Calculated properties

Formula, Symmetry, System, Functional, Remark, Result
amorphous In-Zn mixed oxide with a molar In-to-Zn ratio of 1:2, -, "O atom (bonded to 3 In and 1 Zn; 3.41 Å from the defect) at an O vacancy (charge +2; the missing O was bonded to 2 In and 2 Zn; nearest metals Zn at 2.2 Å, Zn at 2.7 Å, In at 2.8 Å, In at 3.0 Å and Zn at 3.1 Å)", HSE06 on r2SCAN geometries, such values missed their lab check; a learned potential made the glass, quadrupole coupling C_Q of ¹⁷O 2.39 MHz
the gas-phase dissociation Zr(OMe)4(PH3) → Zr(OMe)3(PH3) + OCH3, -, -, B2GP-PLYP-D3(BJ)//ωB97X-D3(BJ), not checked against measurements, bond dissociation energy at 0 K 4.85 eV
(415̄2) twin grain boundary in WC-structured TaN, -, -, LAK + Landauer transport, "the same calculation in r2SCAN missed its lab check on pure metals' clean boundaries; a lower structure may exist; sensitive to the cell, as the crystal has few channels", specific resistance 102 fΩ m²; mean electron reflection probability 73.9 %; Landauer conductance per area 0.007250 ×10¹⁵ S/m²
"amorphous multicomponent oxide with In, Ga and Zn cations in a mole ratio of 5:1:6", -, "Zn atom (bonded to 4 O; 3.82 Å from the defect) at interstitial H (charge -1; as H on metal; nearest metals Zn at 1.7 Å, In at 1.9 Å, Zn at 2.2 Å, Zn at 3.3 Å and In at 3.5 Å)", HSE06 on r2SCAN geometries, such values missed their lab check; a learned potential made the glass; usually not the lowest form at this charge, quadrupole coupling C_Q of ⁶⁷Zn 21.7 MHz
clean (101̄0) surface of GaN, -, "Al atom (bonded to 2 C and Cl, and to N of the surface) of intact adsorbed AlMe2Cl, θ = 1.01 nm⁻²", HSE06 ΔSCF on r2SCAN+rVV10 geometries, "not checked against measurements; at best metastable, as a reacted form is lower", core-level Al 2p3/2 binding-energy shift (relative to Al bonded to 2 C and Cl in gaseous AlMe2Cl) -2.60 eV
aqueous-phase scission of the silicon–nitrogen bond in SiF₃-NHBH₂ (a molecular model for SiBN) by the HF₂⁻ ion, -, "explicit solvation by 3 further H2O, 1 mol dm⁻³ etchant, by an associative mechanism", PBE0-D3(BJ)/SMD//B3LYP-D4, this method missed its lab check; ωB97M-V's Si-N barriers are far below those from measured etch rates, "Gibbs energy barrier at 25 °C (largest rise from the reactants or any minimum reached first) 50.9 kJ/mol; log10 of the Eyring rate per bond in s⁻¹ (25 °C, 1 mol/L of etchant) 3.9"
amorphous Si3N4 with 4.3 NH2 and 4.3 NH per nm², -, "band of the rock of NH2 bonded to Si (mixed with the motion of the slab's own bonds; the higher in wavenumber of 2 such; one mode per cell) at the reacting site before the step N-H* + HfCl4 → N-HfCl3* + HCl, 1.2 nm² cell", r2SCAN+rVV10, "one small patch, and a learned potential made the glass", share of the named motion in the band 76 %
Ru(acac)2(CO)2 adsorbed on Al-terminated RuAl(100), -, acac: acetylacetonate, r2SCAN+rVV10//rev-vdW-DF2, the same calculation in rev-vdW-DF2 missed its lab check on binding energies, harmonic free energy of adsorption at 10 Pa (200 °C) -2.88 eV; harmonic free energy of adsorption at 10 Pa (300 °C) -2.54 eV; harmonic free energy of adsorption at 10 Pa (400 °C) -2.20 eV
AlN(0001) surface with three F atoms per four surface Al atoms, -, "C atom (bonded to 3 H and Si) of intact adsorbed SiMe3Cl, θ = 1.00 nm⁻²", PBEsol ΔSCF on r2SCAN+rVV10 geometries, "its lab check passed, but had no case like this; the slab has an unscreened polarization field; the slab's own field lowers the top's lines by roughly 0.55 eV against the substrate's; at best metastable, as a reacted form is lower; a bond of the surface opens", "core-level C 1s binding energy (from the vacuum level of the adsorbate-free surface, calibrated to one measured line) 290.79 eV"
"SiF4 adsorbed on fluorinated bixbyite In2O3(111), with 3.4 bridging F per nm²", -, "coverage 0.56 per nm², intact", RPBE-D3//r2SCAN+rVV10, not checked against measurements; a bond of the surface opens, adsorption energy (negative if bound) -0.13 eV
gas-phase oxygen transfer Cu(hfac) + N2O → CuO(hfac) + N2, -, hfac: hexafluoroacetylacetonate, PBE0-D3(BJ)//ωB97X-D3(BJ), the same calculation in ωB97M-V missed its lab check on activation energies; DFT didn't confirm the whole path; a far lower saddle may exist, "transition-state enthalpy at 298 K (relative to the separated reactants, triplet path, step 2 of 2) 106.3 kJ/mol"
single P atom adsorbed on monolayer MoSe₂, -, -, HSE06//r2SCAN+rVV10, the same calculation in r2SCAN+rVV10 missed its lab check on barriers, hopping diffusion barrier in the easiest direction 0.472 eV
Si₂H₆* → 2 SiH₃* on Si-terminated NbSi₂(101̄2) with 13.7 nm⁻² of preadsorbed Si, -, cell cross-section 1.53 nm^2, harmonic transition-state theory on optB88-vdW//rev-vdW-DF2, the same calculation in rev-vdW-DF2 missed its lab check on clean surfaces' barriers; the layer has a lower arrangement that the search missed, "log10 of the forward rate constant in s⁻¹ (200 °C) 0.9; log10 of the forward rate constant in s⁻¹ (300 °C) 2.7; log10 of the forward rate constant in s⁻¹ (400 °C) 4.1; log10 of the backward rate constant in s⁻¹ (300 °C, per site at unit coverages) -6.3; log10 of the reaction probability per collision from the gas (300 °C) -7.9"
Ge–Ge bond rupture on OH⁻ attack in aqueous medium (germanium represented by the cluster GeH₂(GeH₃)–GeH₃), -, "1 M etchant, +6 explicit H2O, direct reaction, no adduct formed", r2SCAN-D4/SMD//B3LYP-D4, "this method missed its lab check; no saddle was found, so a constrained structure stands in for it", "Gibbs energy of the first transition state relative to the separated reactants (Ge-O forms and Ge-Ge breaks, 25 °C) 99.9 kJ/mol"
α-Al2O3, R-3c, "Y on Al's site next to Zn on Al's site, charge 0, spin 1/2, about C1 symmetry, nucleus: Y with 8 O at 2.07 to 3.04 Å, part of the defect, 4.19 Å from the atom with the most spin", r2SCAN on HSE06 geometries, -, net spin on the atom (in its Voronoi cell) 0.008 electrons
wurtzite BeO, P63mc, "B on Be's site, net spin 0 μB at charge +1 and 1 μB at charge 0", HISS, one charge is never the lowest (negative U); from an extrapolated curve; such values missed their lab check, "relaxation energy (charge 0, from the geometry of charge +1) 3.94 eV"
Co, #225, "pair of hydrogen and oxygen interstitials, supercell with 108 lattice sites", RPBE on rescaled r2SCAN geometries, not checked against measurements, "binding energy (of the most stable configuration found, positive if they attract) 0.013 eV"
Ge, #227, "ordered alloy with Ga substituting for 1 of 16 Ge atoms, modeled as electrically neutral Ge₁₅Ga in a F4̄3m cell", r²SCAN, -, mean lattice constant a (of the host's cell) 5.682 Å
wurtzite-structure AlN containing 16.7 at.% magnesium and 16.7 at.% silicon relative to total cations, -, "(0001) film, -3% biaxial strain, one Al₃₂Mg₈Si₈N₄₈ SQS, lowest-barrier unconstrained switching path found, 48 f.u.", GGA-PBEsol, not checked against measurements, switching barrier 88.0 meV per formula unit
a C dangling bond (backed by three Si) near the interface of SiO2 on the polar faces of 4H-SiC, -, "0.8 Å into the 4H-SiC from interface 2, the C face, (000-1), of 4H-SiC against SiO2, total charge 0, reaction: C• + H2S → C-SH + H", RPBE, one path at one site in one model; the bonds that change differ from those named; the end is hardly a minimum; not checked against measurements, reverse barrier 0.00 eV; reaction energy (final less initial state) 2.28 eV
rock-salt MgO, -, "Ga-Ga pair (Ga_Mg–Ga_Mg), charge -1, spin 1/2, about C2h symmetry, nucleus: O with 5 Mg at 2.01 to 2.11 Å, 2.44 Å from the atom with the most spin, mean of 2 alike", r2SCAN on HSE06 geometries, this charge is never the stable one, quadrupole coupling eQVzz/h of ¹⁷O 0.18 MHz; net spin on the atom (in its Voronoi cell) 0.050 electrons
amorphous Ga-Zn mixed oxide with a molar Ga-to-Zn ratio of 1:1, -, "O atom (bonded to 1 Ga and 3 Zn; 3.71 Å from the defect) at an O vacancy (charge +2; the missing O was bonded to 2 Ga and 1 Zn; nearest metals Ga at 1.9 Å, Zn at 2.0 Å, Ga at 2.7 Å, Ga at 3.3 Å and Zn at 3.4 Å)", r²SCAN, such values missed their lab check; a learned potential made the glass, quadrupole coupling C_Q of ¹⁷O 3.19 MHz; field-gradient asymmetry η 0.76
organosilicate glass (SiCOH) with one methyl group to each Si (modelled as Si22C22O33H66), -, "one Kr atom, at one cell's lowest site, centred 2.41 Å from the nearest atom of the undisturbed glass, closest contact Kr to H 2.82 Å", rev-vdW-DF2 on r2SCAN+rVV10 geometries, not checked against measurements; the glass is a bond-switching model, "solution energy (from the free gas, negative if bound) -0.14 eV"
gas-phase dissociative ionization e⁻ + Pt(MeCp)Me → Pt(MeCp) + CH3⁺ + 2 e⁻, -, -, CCSD(T)//ωB97X-D3(BJ), not checked against measurements; a ground state's spin is unsure, thermochemical threshold energy at 0 K 12.74 eV
"(100) silicon substrate, originally bare with buckled dimers in a p(2×2) pattern, that has taken up 10.2 × 10¹⁴ Cl atoms cm⁻²", -, "recoil ejection of Si from the surface, kick along the outward normal to the Si atom and not to its ligands, which has 1 Si-Si and 3 Si-Cl bonds to the surface or its ligands and lies 1.03 Å below the highest atom, 1.18 nm² cell at 0 K, one trajectory after a recoil of 4.316 eV", r2SCAN molecular dynamics, -, angle of its flight from the normal (as the SiCl3 comes clear) 4 degrees; kinetic energy of its lateral motion (as the SiCl3 comes clear) 0.00 eV; kinetic energy of its rotation and vibration (as the SiCl3 comes clear) 0.57 eV; kinetic energy of the slab (as the SiCl3 comes clear) 0.23 eV; largest displacement in the slab (as the SiCl3 comes clear) 0.10 Å
ordered AlSb₀.₅As₀.₅, #115, "H dopant on an As site (H_As), alloy with ordered site occupancies", G0W0@r2SCAN + r2SCAN+rVV10 relaxation energies, "spin-orbit coupling matters here, and is left out; a lower state may be missing; not converged with the cell's size; not checked against measurements", transition level above valence band (+2/0) 0.44 eV
amorphous Ga-Zn mixed oxide with a molar Ga-to-Zn ratio of 2:1, -, "Ga atom (bonded to 4 O at 1.82 to 1.90 Å) (the 4th highest in coupling of 4 such), defect-free quenched configuration #7", HSE06 on r2SCAN geometries, "such values missed their lab check; a learned potential made the glass; the sign means little, as η is near 1", quadrupole coupling C_Q of ⁷¹Ga -11.1 MHz
amorphous In-Ga-Zn oxide (In:Ga:Zn = 2:3:1), -, "In atom (bonded to 6 O; 2.57 Å from the defect) at interstitial H (charge -1; as a hydroxyl; nearest metals Zn at 2.3 Å, Zn at 2.4 Å, In at 2.6 Å, Ga at 2.6 Å and Ga at 2.7 Å)", HSE06 on r2SCAN geometries, "such values missed their lab check, which had only other elements; a learned potential made the glass; metals trap two of the electrons, and in HSE06 such forms are almost never as stable as charge +1; includes a lasting rearrangement of the glass", quadrupole coupling C_Q of ¹¹⁵In -122 MHz
single Zr atom adsorbed at a close-packed step of Rh(100), -, -, transition-state theory on r2SCAN+rVV10 with PBEsol's prefactor, this method missed its lab check on barriers; the program warned about an electronic state; the slab's magnetism may be an artefact, rate per path of descending the step by a hop (25 °C) 4.8e-14 s⁻¹; rate per path of descending the step by a hop (100 °C) 6.7e-09 s⁻¹; rate per path of descending the step by a hop (250 °C) 0.0050 s⁻¹; rate per path of descending the step by a hop (400 °C) 8.9 s⁻¹
gas-phase dissociative ionization e⁻ + BMe2(NHtBu) → BMe(NHtBu) + CH3⁺ + 2 e⁻, -, -, CCSD(T)//ωB97X-D3(BJ), not checked against measurements, thermochemical threshold energy at 0 K 14.10 eV
SiH₂/Ir(100) adsorption system, -, -, optB88-vdW//rev-vdW-DF2, the same calculation in rev-vdW-DF2 missed its lab check, formation energy (against SiH4(g) and H2(g)) -1.83 eV
interstitial Si near the interface of Si4O5N2 on Si(001), -, "4.4 Å into the amorphous Si4O5N2 from interface 1, bonded to 1 N + 1 O at charge +2, bonded to 1 H + 1 N + 1 O + 1 Si at charge 0, Fermi level at the VBM of Si, against Si", r²SCAN, one site in one model; the defect moves or rebonds away from this site; not checked against measurements, formation energy (charge 0) 1.17 eV